Formula & Space group & Case & Functional & Remark & Lowest resonance frequency of phonon scattering from scattering phase shifts, sharp and broad resonances alike [THz] \\
\hline
C & Fd-3m & Nb on C's site, charge +1, Nb relaxed off the site & PBEsol (partly with r²SCAN force constants) + T-matrix & not checked against measurements; from a small supercell, whose images affect the defect strongly & 7.1 \\
4H-SiC & - & copper replacing carbon (CuC), 4H, C k site, +3 charge state, off-center Cu & PBEsol (partly with r²SCAN force constants) + T-matrix & not checked against measurements; the defect's scattering is probably a little low; a charged defect's resonance can depend on the cell's size; from a small supercell, whose images affect the defect strongly & 2.9 \\